Simulation summary

| Compound | Space group | Method | Result |
|---|---|---|---|
| Ca2In17 | R-3m, #166 | r²SCAN | interband ε2 (3 eV) 8.2; interband ε2 (5 eV) 2.2 |
| La2Ir4GaAs3 | P-4m2, #115 | r²SCAN | volume 18.6 Å³ per atom |
| La6Ru2RhAu | R3, #146 | r²SCAN | wavelength (dip in reflectance) 450 nm; reflectance (dip in reflectance) 51 % |
| ScNb3Se6 | P63/mcm | r²SCAN | mean Bader charge (Sc) 1.75 e; mean Bader charge (Nb) 1.35 e; mean Bader charge (Se) -0.97 e |
| Na3Sc2V3O12 | Ia-3d, #230 | HSE06 | theoretical least direct gap 4.80 eV; theoretical band gap with spin-orbit coupling 4.80 eV |
| CoTa3(PO4)6 | P1 | r2SCAN+U | theoretical least direct gap 1.93 eV; theoretical band gap with spin-orbit coupling 1.92 eV |
| MgNb4VO12 | P1, #1 | r2SCAN+U | formation energy -2.91 eV per atom |
| V5Mo2 | C2/m, #12 | r²SCAN | elastic constant (C46) -24.7 GPa |
| C6H6N2O8U | Pc, #7 | r2SCAN+rVV10 | field gradient Vzz (U) 109 ×10²¹ V/m²; field gradient's asymmetry (U) 0.30 |
| TaRh8 | I4/mmm, #139 | r²SCAN | interband ε2 (3 eV) 27; interband ε2 (5 eV) 6.1 |
| Zr6Bi2Te | Amm2, #38 | r²SCAN | mean Bader charge (Zr) 0.84 e; mean Bader charge (Bi) -1.64 e; mean Bader charge (Te) -1.79 e |
| Cs3Fe2Cl8 | C2/m | HSE06 | theoretical gap of one spin 6.26 eV |
| ordered Hf2Ga0.5Al0.5C | P-6m2, #187 | r²SCAN | shear modulus 113 GPa; Young's modulus 269 GPa; Poisson ratio 0.20; density 10.6 g/cm³; hydrostatic bulk modulus 147 GPa; universal anisotropy index 0.02 |
| Ti2VGa | P42/mmc | r²SCAN | plasma frequency 2.74 eV; rms Fermi velocity 2.04 ×10⁵ m/s; resistivity times mean free path 15.0 ×10⁻¹⁶ Ω m²; lowest plasma frequency 1.73 eV; highest plasma frequency 3.13 eV; resistivity times mean free path along best axis 11.8 ×10⁻¹⁶ Ω m² |
| Cs7Au4F | C2/m | r²SCAN | nearest neighbours (Cs–F) 2.78 Å; nearest neighbours (Cs–Au) 3.61 Å |
| RbKCrS3 | C2/c, #15 | r2SCAN+rVV10 | effective density of valence states at 300 K 1.7e+20 per cm³; distance to the next valence band of its spin 0.00 eV; distance to the valence top of the other spin 0.09 eV |
| BaTbPuO6 | P-31c, #163 | r²SCAN | sizes of spin moments without 4f moments (with spin-orbit coupling, Pu) 1.08 μB; net spin moment without 4f moments (with spin-orbit coupling) 0.95 μB per formula unit |
| Ca2Rh4Ga3Ge | P-4m2, #115 | r²SCAN | electrons per atom (filled shells, Ge 4s) 1.4; band centre from the Fermi level (filled shells, Ge 4s) -9.18 eV; electrons per atom (filled shells, Ge 4p) 2.8; band centre from the Fermi level (filled shells, Ge 4p) -3.60 eV |
| La5Y3As8 | R-3m | r2SCAN+rVV10 | shear modulus 48.6 GPa; Young's modulus 120 GPa; Poisson ratio 0.24; density 5.89 g/cm³; hydrostatic bulk modulus 75.8 GPa; universal anisotropy index 0.67 |
| Cs3BaPb2F9 | P-3m1 | r²SCAN | mean Bader basin volume (Cs) 39.0 Å³; mean Bader basin volume (Ba) 24.9 Å³; mean Bader basin volume (Pb) 21.1 Å³; mean Bader basin volume (F) 18.8 Å³ |
| NiPdZnIn | F-43m, #216 | r²SCAN | permittivity at 633 nm (ε1) -1.1; permittivity at 633 nm (ε2) 9.1 |
| Pd14PtCu | Amm2, #38 | r²SCAN | states at the Fermi level 1.19 per eV per atom |
| Hf2Ir2Al | Immm | r²SCAN | colour CIELAB (L*) 71; colour CIELAB (a*) 12; colour CIELAB (b*) 3; colour CIELAB (C*) 12 |
| Cs2SeBr4Cl2 | I4/mmm, #139 | r2SCAN+rVV10 | volume 32.5 Å³ per atom |